Crystal	Space group	Method	Result
CsAgPtF6	P312	r2SCAN meta-GGA	electric field gradient (EFG) Vzz at cesium nuclei -5.36 ×10²¹ V/m²; EFG asymmetry parameter η at the Cs site 0.00; absolute value of the nuclear quadrupole coupling constant of cesium 0.445 MHz; highest NQR transition frequency for Cs 0.095 MHz; electric field gradient (EFG) Vzz at silver nuclei 6.01 ×10²¹ V/m²; EFG asymmetry parameter η at the Ag site 0.00
Pd5AgGa3	P63/mcm	r2SCAN meta-GGA	electric field gradient (EFG) Vzz at silver nuclei -3.91 ×10²¹ V/m²; EFG asymmetry parameter η at the Ag site 0.00; electric field gradient (EFG) Vzz at gallium nuclei 7.13 ×10²¹ V/m²; EFG asymmetry parameter η at the Ga site 0.22; absolute value of the nuclear quadrupole coupling constant of gallium 29.5 MHz; highest NQR transition frequency for Ga 14.9 MHz
Ba4AgN	P21/c	r2SCAN meta-GGA	electric field gradient (EFG) Vzz at silver nuclei -8.00 ×10²¹ V/m²; EFG asymmetry parameter η at the Ag site 0.42; electric field gradient (EFG) Vzz at nitrogen nuclei -0.50 ×10²¹ V/m²; EFG asymmetry parameter η at the N site 0.25; absolute value of the nuclear quadrupole coupling constant of nitrogen 0.245 MHz; highest NQR transition frequency for N 0.199 MHz
CdP3	Pmmn	r2SCAN meta-GGA	electric field gradient (EFG) Vzz at cadmium nuclei 3.37 ×10²¹ V/m²; EFG asymmetry parameter η at the Cd site 0.38
aluminum antimonate	Pnc2	r2SCAN meta-GGA	electric field gradient (EFG) Vzz at aluminum nuclei 0.60 ×10²¹ V/m²; EFG asymmetry parameter η at the Al site 0.71; absolute value of the nuclear quadrupole coupling constant of aluminum 2.14 MHz; highest NQR transition frequency for Al 0.593 MHz; electric field gradient (EFG) Vzz at antimony nuclei -12.3 ×10²¹ V/m²; EFG asymmetry parameter η at the Sb site 0.38
Ag2Au2Ga3	C2/m	r2SCAN meta-GGA	electric field gradient (EFG) Vzz at silver nuclei -5.65 ×10²¹ V/m²; EFG asymmetry parameter η at the Ag site 0.81
Ag2FeGeS4	I-4	r2SCAN meta-GGA	electric field gradient (EFG) Vzz at sulfur nuclei 12.4 ×10²¹ V/m²; EFG asymmetry parameter η at the S site 0.11; absolute value of the nuclear quadrupole coupling constant of sulfur 20.8 MHz; highest NQR transition frequency for S 10.4 MHz
SrCa2Cu6	P6/mmm	r2SCAN meta-GGA	electric field gradient (EFG) Vzz at strontium nuclei -2.38 ×10²¹ V/m²; EFG asymmetry parameter η at the Sr site 0.00; absolute value of the nuclear quadrupole coupling constant of strontium 17.6 MHz; highest NQR transition frequency for Sr 2.93 MHz; electric field gradient (EFG) Vzz at calcium nuclei -1.34 ×10²¹ V/m²; EFG asymmetry parameter η at the Ca site 0.00
CaAg4Al	Cmmm	r2SCAN meta-GGA	electric field gradient (EFG) Vzz at calcium nuclei 1.94 ×10²¹ V/m²; EFG asymmetry parameter η at the Ca site 0.34; absolute value of the nuclear quadrupole coupling constant of calcium 1.92 MHz; highest NQR transition frequency for Ca 0.406 MHz; electric field gradient (EFG) Vzz at aluminum nuclei 1.07 ×10²¹ V/m²; EFG asymmetry parameter η at the Al site 0.20
WTe3SeBr	P-1	r2SCAN+rVV10	electric field gradient (EFG) Vzz at tungsten nuclei 6.40 ×10²¹ V/m²; EFG asymmetry parameter η at the W site 0.81; electric field gradient (EFG) Vzz at selenium nuclei 11.9 ×10²¹ V/m²; EFG asymmetry parameter η at the Se site 0.11; electric field gradient (EFG) Vzz at bromine nuclei 27.3 ×10²¹ V/m²; EFG asymmetry parameter η at the Br site 0.40
Tl2CaPaS4	P2/m	r2SCAN+rVV10	electric field gradient (EFG) Vzz at calcium nuclei 1.10 ×10²¹ V/m²; EFG asymmetry parameter η at the Ca site 0.28; absolute value of the nuclear quadrupole coupling constant of calcium 1.09 MHz; highest NQR transition frequency for Ca 0.231 MHz
Sc6RhAg5	Cmmm	r2SCAN meta-GGA	electric field gradient (EFG) Vzz at rhodium nuclei -1.51 ×10²¹ V/m²; EFG asymmetry parameter η at the Rh site 0.60
ErRhSi	Pnma	r2SCAN meta-GGA	electric field gradient (EFG) Vzz at rhodium nuclei 5.08 ×10²¹ V/m²; EFG asymmetry parameter η at the Rh site 0.46; electric field gradient (EFG) Vzz at silicon nuclei 1.66 ×10²¹ V/m²; EFG asymmetry parameter η at the Si site 0.12
YNbPt6	P4/mmm	r2SCAN meta-GGA	electric field gradient (EFG) Vzz at yttrium nuclei 1.25 ×10²¹ V/m²; EFG asymmetry parameter η at the Y site 0.00; electric field gradient (EFG) Vzz at niobium nuclei -0.76 ×10²¹ V/m²; EFG asymmetry parameter η at the Nb site 0.00; absolute value of the nuclear quadrupole coupling constant of niobium 5.92 MHz; highest NQR transition frequency for Nb 0.987 MHz
V2NiRh	P4/mmm	r2SCAN meta-GGA	electric field gradient (EFG) Vzz at vanadium nuclei 1.12 ×10²¹ V/m²; EFG asymmetry parameter η at the V site 0.33; absolute value of the nuclear quadrupole coupling constant of vanadium 1.40 MHz; highest NQR transition frequency for V 0.297 MHz; electric field gradient (EFG) Vzz at nickel nuclei -0.05 ×10²¹ V/m²; EFG asymmetry parameter η at the Ni site 0.00
C2H3MnN9O	P21/c	r2SCAN+rVV10	electric field gradient (EFG) Vzz at manganese nuclei -2.64 ×10²¹ V/m²; EFG asymmetry parameter η at the Mn site 0.53; absolute value of the nuclear quadrupole coupling constant of manganese 21.1 MHz; highest NQR transition frequency for Mn 6.02 MHz; electric field gradient (EFG) Vzz at oxygen nuclei -11.7 ×10²¹ V/m²; EFG asymmetry parameter η at the O site 0.82